Relaxed structures from a DFT study of Zn on Si's site at the Lomer edge dislocation in Si (Fd-3m)

They can include metastable forms and reference structures, such as a clean host or a free molecule. Learned potentials proposed many of the starting structures, and made any amorphous part.

The defect in the dipole's cell (Si559Zn), relaxed in r2SCAN:
560
Lattice="19.118 -19.3038 -1.9265 19.1181 19.3038 1.9234 0 0 15.3992" pbc="T T T"
Si 19.178 -17.249 -0.003
Si 21.196 -15.868 -0.003
Si 17.367 -15.845 -0.004
Si 15.868 -11.684 -0.008
Si 19.608 -11.745 -0.005
Si 23.455 -11.74 -0.004
Si 12.133 -11.505 0.027
Si 21.537 -10.354 -0.004
Si 25.441 -10.38 -0.004
Si 10.194 -10.257 0.014
Si 14.057 -10.258 0.014
Si 17.763 -10.325 -0.006
Si 8.272 -6.458 0
Si 12.115 -6.457 -0.001
Si 15.825 -6.3 -0.003
Si 19.528 -6.195 -0.003
Si 23.393 -6.177 -0.002
Si 27.349 -6.051 -0.002
Si 31.276 -6.051 -0.002
Si 10.193 -5.225 -0.001
Si 6.488 -5.01 -0.001
Si 13.899 -5.01 -0.002
Si 17.58 -4.81 -0.003
Si 21.396 -4.81 -0.002
Si 25.288 -4.755 -0.001
Si 33.337 -4.755 0
Si 29.312 -4.591 -0.001
Si 9.001 -1.231 -0.003
Si 11.385 -1.231 -0.003
Si 5.397 -0.755 -0.003
Si 14.989 -0.754 -0.004
Si 1.519 -0.701 -0.005
Si 18.868 -0.701 -0.006
Si 22.743 -0.664 -0.009
Si 35.881 -0.664 -0.01
Si 26.651 -0.592 0.014
Si 31.974 -0.593 0.014
Si 18.836 -18.593 1.924
Si 17.562 -14.487 1.921
Si 21.38 -14.498 1.922
Si 19.515 -13.11 1.922
Si 23.384 -13.14 1.922
Si 15.813 -12.99 1.922
Si 10.194 -8.981 1.934
Si 14.056 -8.981 1.935
Si 17.773 -8.984 1.92
Si 21.542 -8.963 1.921
Si 25.443 -8.946 1.922
Si 29.312 -8.94 1.922
Si 8.258 -7.724 1.929
Si 12.129 -7.724 1.929
Si 15.9 -7.602 1.929
Si 19.621 -7.565 1.921
Si 23.463 -7.58 1.922
Si 27.373 -7.499 1.923
Si 10.193 -3.977 1.922
Si 6.579 -3.705 1.921
Si 13.808 -3.705 1.921
Si 17.397 -3.448 1.919
Si 21.223 -3.434 1.92
Si 25.161 -3.363 1.929
Si 33.464 -3.364 1.929
Si 29.313 -3.135 1.928
Si 8.504 -2.463 1.922
Si 11.883 -2.464 1.922
Si 4.977 -2.087 1.923
Si 15.409 -2.087 1.921
Si 19.209 -2.046 1.92
Si 23.068 -2.02 1.921
Si 35.555 -2.02 1.92
Si 27.059 -1.926 1.938
Si 31.566 -1.927 1.938
Si 7.931 1.899 1.923
Si 12.456 1.899 1.923
Si 3.922 2.024 1.923
Si 16.465 2.024 1.923
Si 20.328 2.054 1.922
Si 24.126 2.095 1.924
Si 34.499 2.096 1.922
Si 27.632 2.472 1.939
Si 30.993 2.471 1.941
Si 10.193 3.109 1.923
Si 6.032 3.343 1.923
Si 14.355 3.342 1.923
Si 18.309 3.436 1.923
Si 22.139 3.458 1.922
Si 25.718 3.723 1.921
Si 32.906 3.723 1.921
Si 8.252 7.475 1.923
Si 12.135 7.475 1.923
Si 16.05 7.563 1.922
Si 19.898 7.558 1.921
Si 23.638 7.619 1.916
Si 10.194 8.915 1.923
Si 14.065 8.923 1.923
Si 17.969 8.948 1.922
Si 21.742 8.979 1.918
Si 25.449 9.044 1.938
Si 23.68 13.004 1.921
Si 16.113 13.126 1.924
Si 19.977 13.108 1.923
Si 18.11 14.494 1.924
Si 21.924 14.493 1.922
Si 29.312 3.992 1.965
Si 27.373 7.798 1.95
Si 19.185 -17.249 3.848
Si 21.202 -15.867 3.848
Si 17.376 -15.842 3.848
Si 15.883 -11.676 3.849
Si 19.614 -11.743 3.848
Si 23.459 -11.739 3.847
Si 12.124 -11.544 3.849
Si 21.54 -10.352 3.847
Si 25.442 -10.38 3.847
Si 10.194 -10.276 3.849
Si 14.047 -10.279 3.849
Si 17.773 -10.316 3.849
Si 8.269 -6.445 3.849
Si 12.118 -6.445 3.848
Si 15.834 -6.285 3.848
Si 19.529 -6.195 3.846
Si 23.391 -6.18 3.849
Si 27.348 -6.053 3.849
Si 31.276 -6.053 3.849
Si 10.193 -5.218 3.848
Si 6.484 -5.002 3.848
Si 13.903 -5.002 3.848
Si 17.588 -4.799 3.847
Si 21.397 -4.809 3.846
Si 9.002 -1.233 3.848
Si 11.385 -1.233 3.849
Si 5.402 -0.758 3.849
Si 14.984 -0.757 3.848
Si 1.529 -0.706 3.849
Si 18.859 -0.706 3.848
Si 22.731 -0.67 3.848
Si 35.893 -0.67 3.847
Si 7.539 0.551 3.849
Si 12.847 0.551 3.848
Si 3.592 0.672 3.849
Si 16.794 0.672 3.848
Si 20.67 0.711 3.848
Si 34.085 0.762 3.849
Si 10.193 4.569 3.848
Si 6.16 4.739 3.848
Si 14.227 4.738 3.848
Si 18.126 4.806 3.848
Si 21.944 4.816 3.847
Si 25.62 5.028 3.847
Si 33.004 5.028 3.846
Si 8.227 6.029 3.848
Si 12.16 6.028 3.848
Si 16.121 6.163 3.848
Si 19.991 6.193 3.847
Si 23.693 6.314 3.847
Si 27.396 6.486 3.849
Si 31.228 6.486 3.849
Si 17.964 10.339 3.848
Si 21.733 10.32 3.845
Si 14.063 10.358 3.848
Si 16.043 11.722 3.848
Si 19.884 11.738 3.846
Si 12.133 11.805 3.849
Si 18.283 15.87 3.846
Si 22.108 15.855 3.844
Si 20.295 17.258 3.844
Si 25.285 -4.759 3.851
Si 33.34 -4.76 3.852
Si 29.312 -4.594 3.851
Si 26.668 -0.559 3.852
Si 31.957 -0.559 3.852
Si 24.54 0.761 3.85
Si 28.122 1.231 3.857
Si 30.503 1.231 3.858
Si 29.312 5.243 3.869
Si 25.449 10.322 3.859
Si 23.606 11.702 3.853
Si 18.835 -18.591 5.773
Si 17.562 -14.487 5.774
Si 21.38 -14.497 5.773
Si 19.516 -13.11 5.773
Si 23.384 -13.14 5.773
Si 15.813 -12.99 5.775
Si 10.194 -8.98 5.763
Si 14.056 -8.98 5.762
Si 17.774 -8.982 5.776
Si 21.54 -8.964 5.773
Si 25.442 -8.947 5.773
Si 29.312 -8.941 5.773
Si 8.258 -7.723 5.768
Si 12.129 -7.723 5.768
Si 15.9 -7.6 5.768
Si 19.622 -7.563 5.775
Si 23.461 -7.583 5.773
Si 27.373 -7.501 5.773
Si 10.193 -3.977 5.775
Si 6.58 -3.706 5.776
Si 13.807 -3.706 5.775
Si 17.394 -3.45 5.775
Si 21.219 -3.439 5.773
Si 25.163 -3.357 5.772
Si 33.462 -3.357 5.772
Si 29.313 -3.128 5.772
Si 8.504 -2.464 5.774
Si 11.883 -2.465 5.775
Si 4.979 -2.088 5.776
Si 15.408 -2.087 5.774
Si 19.206 -2.048 5.775
Si 23.062 -2.026 5.773
Si 35.562 -2.026 5.772
Si 27.059 -1.913 5.772
Si 31.566 -1.913 5.772
Si 7.933 1.899 5.774
Si 12.454 1.899 5.774
Si 3.927 2.024 5.774
Si 16.461 2.024 5.774
Si 20.321 2.055 5.773
Si 24.115 2.098 5.773
Si 34.509 2.099 5.771
Si 27.625 2.475 5.772
Si 31 2.474 5.773
Si 10.193 3.109 5.774
Si 6.035 3.343 5.774
Si 14.351 3.342 5.774
Si 18.303 3.437 5.774
Si 22.13 3.461 5.773
Si 25.708 3.725 5.773
Si 32.915 3.725 5.772
Si 29.312 3.991 5.772
Si 8.253 7.475 5.774
Si 12.134 7.475 5.774
Si 16.047 7.564 5.774
Si 19.892 7.56 5.773
Si 23.622 7.627 5.773
Si 27.381 7.76 5.772
Si 10.194 8.914 5.774
Si 14.063 8.924 5.774
Si 17.965 8.95 5.774
Si 21.732 8.987 5.773
Si 25.458 9.024 5.773
Si 23.671 13.019 5.772
Si 16.116 13.122 5.776
Si 19.976 13.108 5.772
Si 18.109 14.495 5.772
Si 21.916 14.504 5.772
Si 19.178 -17.249 7.699
Si 21.196 -15.868 7.699
Si 17.367 -15.845 7.699
Si 15.868 -11.683 7.705
Si 19.607 -11.745 7.7
Si 23.455 -11.74 7.699
Si 12.133 -11.505 7.67
Si 21.536 -10.354 7.699
Si 25.44 -10.381 7.699
Si 10.193 -10.256 7.684
Si 14.056 -10.258 7.683
Si 17.764 -10.324 7.702
Si 8.271 -6.457 7.699
Si 12.115 -6.457 7.698
Si 15.825 -6.298 7.7
Si 19.529 -6.193 7.7
Si 23.391 -6.179 7.696
Si 27.348 -6.052 7.696
Si 31.276 -6.052 7.696
Si 10.193 -5.225 7.699
Si 6.488 -5.009 7.699
Si 13.899 -5.009 7.699
Si 17.581 -4.808 7.7
Si 21.396 -4.808 7.7
Si 25.285 -4.759 7.693
Si 33.34 -4.759 7.694
Si 29.312 -4.593 7.694
Si 9.002 -1.232 7.7
Si 11.385 -1.233 7.7
Si 5.402 -0.757 7.701
Si 14.984 -0.756 7.699
Si 1.528 -0.705 7.701
Si 18.859 -0.705 7.7
Si 22.731 -0.67 7.697
Si 35.893 -0.669 7.696
Si 26.668 -0.559 7.693
Si 31.957 -0.559 7.693
Si 7.539 0.551 7.7
Si 12.847 0.551 7.699
Si 3.592 0.672 7.7
Si 16.795 0.673 7.699
Si 20.671 0.712 7.698
Si 24.54 0.761 7.696
Si 34.085 0.762 7.694
Si 28.122 1.231 7.687
Si 30.503 1.231 7.688
Si 10.193 4.569 7.699
Si 6.16 4.739 7.699
Si 14.227 4.738 7.699
Si 18.126 4.806 7.699
Si 21.944 4.816 7.7
Si 25.62 5.028 7.698
Si 33.004 5.028 7.698
Si 29.312 5.243 7.675
Si 8.227 6.029 7.699
Si 12.16 6.028 7.699
Si 16.121 6.163 7.699
Si 19.991 6.194 7.699
Si 23.693 6.314 7.699
Si 27.396 6.486 7.695
Si 31.228 6.486 7.695
Si 17.965 10.338 7.7
Si 21.732 10.322 7.701
Si 25.449 10.324 7.686
Si 14.063 10.357 7.7
Si 16.045 11.72 7.7
Si 19.883 11.74 7.7
Si 23.605 11.704 7.692
Si 12.133 11.803 7.699
Si 18.287 15.865 7.698
Si 22.11 15.853 7.7
Si 20.299 17.256 7.699
Si 18.82 -18.593 9.623
Si 17.533 -14.488 9.626
Si 21.364 -14.499 9.625
Si 19.497 -13.113 9.626
Si 23.374 -13.142 9.624
Si 15.776 -13.004 9.633
Si 10.194 -8.995 9.622
Si 14.044 -8.999 9.624
Si 17.772 -8.983 9.624
Si 21.541 -8.961 9.623
Si 25.443 -8.945 9.622
Si 29.312 -8.939 9.622
Si 8.262 -7.732 9.623
Si 12.124 -7.731 9.623
Si 15.889 -7.613 9.625
Si 19.62 -7.564 9.623
Si 23.463 -7.58 9.622
Si 27.373 -7.498 9.622
Si 10.193 -3.98 9.624
Si 6.58 -3.708 9.625
Si 13.807 -3.708 9.624
Si 17.395 -3.45 9.624
Si 21.223 -3.433 9.625
Si 25.161 -3.362 9.616
Si 33.464 -3.363 9.616
Si 29.313 -3.134 9.617
Si 8.504 -2.466 9.624
Si 11.883 -2.466 9.624
Si 4.978 -2.089 9.626
Si 15.408 -2.089 9.624
Si 19.208 -2.047 9.625
Si 23.068 -2.02 9.625
Si 35.555 -2.019 9.624
Si 27.059 -1.926 9.607
Si 31.566 -1.926 9.607
Si 7.931 1.9 9.625
Si 12.456 1.899 9.625
Si 3.922 2.025 9.625
Si 16.465 2.025 9.624
Si 20.328 2.055 9.624
Si 24.126 2.095 9.622
Si 34.499 2.096 9.621
Si 27.632 2.472 9.604
Si 30.993 2.471 9.605
Si 10.193 3.109 9.625
Si 6.032 3.343 9.624
Si 14.355 3.342 9.625
Si 18.309 3.436 9.625
Si 22.139 3.458 9.625
Si 25.718 3.723 9.624
Si 32.906 3.723 9.623
Si 29.312 3.993 9.579
Si 8.252 7.475 9.625
Si 12.135 7.475 9.625
Si 16.05 7.563 9.625
Si 19.899 7.558 9.626
Si 23.637 7.62 9.629
Si 27.373 7.799 9.594
Si 10.194 8.914 9.625
Si 14.065 8.923 9.625
Si 17.969 8.948 9.626
Si 21.742 8.98 9.627
Si 25.449 9.046 9.607
Si 23.68 13.005 9.624
Si 16.116 13.124 9.623
Si 19.976 13.11 9.625
Si 18.109 14.496 9.626
Si 21.924 14.495 9.625
Si 29.311 5.28 11.44
Si 19.09 -17.239 11.547
Si 21.146 -15.868 11.547
Si 17.248 -15.836 11.547
Si 15.869 -11.68 11.548
Si 19.607 -11.743 11.547
Si 23.454 -11.739 11.547
Si 12.108 -11.559 11.548
Si 21.536 -10.353 11.547
Si 25.44 -10.379 11.547
Si 10.194 -10.275 11.548
Si 14.029 -10.288 11.548
Si 17.764 -10.321 11.548
Si 8.272 -6.459 11.549
Si 12.115 -6.458 11.548
Si 15.825 -6.299 11.548
Si 19.528 -6.195 11.547
Si 23.393 -6.177 11.547
Si 27.349 -6.051 11.546
Si 31.276 -6.051 11.546
Si 10.193 -5.226 11.548
Si 6.489 -5.01 11.549
Si 13.898 -5.01 11.548
Si 17.581 -4.809 11.548
Si 21.396 -4.81 11.547
Si 25.288 -4.754 11.545
Si 33.337 -4.755 11.545
Si 29.312 -4.59 11.546
Si 9.001 -1.232 11.549
Si 11.385 -1.233 11.549
Si 14.988 -0.756 11.549
Si 26.652 -0.592 11.531
Si 31.974 -0.592 11.531
Si 7.535 0.55 11.549
Si 12.851 0.55 11.549
Si 3.584 0.671 11.549
Si 16.802 0.671 11.548
Si 20.685 0.71 11.547
Si 24.566 0.757 11.544
Si 34.059 0.758 11.543
Si 28.137 1.159 11.473
Si 30.488 1.159 11.474
Si 10.193 4.57 11.549
Si 6.153 4.739 11.549
Si 14.233 4.739 11.55
Si 25.68 5.028 11.55
Si 32.943 5.028 11.549
Si 8.224 6.028 11.55
Si 12.163 6.028 11.55
Si 27.414 6.528 11.504
Si 31.209 6.528 11.503
Si 17.965 10.341 11.549
Si 21.734 10.321 11.548
Si 25.461 10.304 11.549
Si 14.063 10.359 11.549
Si 16.043 11.723 11.549
Si 19.885 11.739 11.549
Si 23.617 11.69 11.549
Si 12.133 11.806 11.548
Si 5.398 -0.756 11.551
Si 1.52 -0.702 11.553
Si 18.867 -0.703 11.551
Si 22.743 -0.664 11.555
Si 35.881 -0.663 11.554
Si 18.142 4.805 11.551
Si 21.973 4.815 11.552
Si 16.13 6.161 11.551
Si 20.008 6.19 11.552
Si 23.729 6.3 11.557
Si 18.282 15.871 11.551
Si 22.109 15.853 11.55
Si 20.297 17.257 11.55
Si 18.819 -18.593 13.472
Si 17.534 -14.488 13.469
Si 21.364 -14.499 13.47
Si 19.498 -13.113 13.469
Si 23.375 -13.142 13.47
Si 15.776 -13.004 13.463
Si 10.194 -8.996 13.475
Si 14.044 -8.999 13.471
Si 17.772 -8.983 13.472
Si 21.541 -8.961 13.471
Si 25.443 -8.944 13.472
Si 29.312 -8.939 13.472
Si 8.262 -7.732 13.474
Si 12.125 -7.732 13.474
Si 15.889 -7.613 13.471
Si 19.62 -7.564 13.472
Si 23.463 -7.579 13.471
Si 27.373 -7.497 13.472
Si 10.193 -3.981 13.473
Si 6.581 -3.709 13.473
Si 13.806 -3.709 13.473
Si 17.394 -3.453 13.472
Si 21.221 -3.439 13.472
Si 25.165 -3.359 13.472
Si 33.46 -3.36 13.472
Si 29.313 -3.131 13.472
Si 8.504 -2.466 13.473
Si 11.882 -2.467 13.474
Si 4.979 -2.092 13.474
Si 15.408 -2.091 13.472
Si 19.207 -2.051 13.472
Si 23.066 -2.028 13.472
Si 35.558 -2.028 13.471
Si 27.062 -1.917 13.472
Si 31.563 -1.918 13.472
Si 7.921 1.901 13.473
Si 12.466 1.9 13.473
Si 3.888 2.028 13.473
Si 16.5 2.028 13.473
Si 20.416 2.064 13.472
Si 24.327 2.126 13.473
Si 34.298 2.127 13.471
Si 27.953 2.354 13.471
Si 30.672 2.353 13.473
Si 10.193 3.111 13.473
Si 6.014 3.343 13.473
Si 14.373 3.342 13.473
Si 18.36 3.436 13.473
Si 22.259 3.466 13.473
Si 26.015 3.741 13.472
Si 32.61 3.742 13.471
Zn 29.314 4.312 13.472
Si 8.252 7.476 13.473
Si 12.135 7.476 13.474
Si 16.051 7.564 13.474
Si 19.899 7.56 13.473
Si 23.637 7.624 13.472
Si 27.397 7.745 13.472
Si 10.194 8.915 13.474
Si 14.065 8.924 13.474
Si 17.97 8.95 13.474
Si 21.742 8.983 13.473
Si 25.476 9.015 13.472
Si 23.68 13.005 13.472
Si 16.113 13.126 13.473
Si 19.977 13.108 13.473
Si 18.11 14.494 13.473
Si 21.924 14.494 13.473
Si 7.535 0.551 15.397
Si 12.851 0.551 15.397
Si 3.584 0.672 15.398
Si 16.803 0.672 15.397
Si 20.686 0.711 15.397
Si 24.565 0.757 15.401
Si 34.059 0.757 15.4
Si 10.193 4.57 15.398
Si 6.154 4.739 15.397
Si 14.233 4.738 15.397
Si 18.142 4.805 15.396
Si 21.973 4.814 15.395
Si 25.68 5.027 15.395
Si 32.944 5.028 15.394
Si 8.224 6.028 15.397
Si 12.163 6.028 15.397
Si 16.13 6.161 15.396
Si 20.009 6.189 15.394
Si 23.729 6.299 15.387
Si 27.415 6.527 15.44
Si 31.21 6.528 15.44
Si 17.965 10.341 15.398
Si 21.734 10.321 15.396
Si 25.461 10.304 15.396
Si 14.063 10.359 15.398
Si 16.043 11.724 15.398
Si 19.885 11.739 15.397
Si 23.617 11.69 15.395
Si 12.133 11.806 15.398
Si 22.11 15.85 15.398
Si 18.285 15.865 15.398
Si 20.298 17.252 15.397
Si 28.137 1.159 15.47
Si 30.488 1.158 15.471
Si 29.313 5.28 15.503
